reaction CH2CHCHCH2O* + O* → CH2CHCCH2O* + OH* on the Ru(10-15) surface | optB88-vdW//rev-vdW-DF2 (remark: the same calculation in rev-vdW-DF2 missed its lab check) | reaction barrier referenced to the separately adsorbed reactants: 2.02 eV
the reaction MoCl* + H* → Mo* + HCl* on Mo(321) | r2SCAN+rVV10//rev-vdW-DF2 (remark: the same calculation in rev-vdW-DF2 missed its lab check; probably too high; only an estimate, as no saddle converged; the top lies below the separated reactants or products) | reaction barrier referenced to the separately adsorbed reactants: 2.52 eV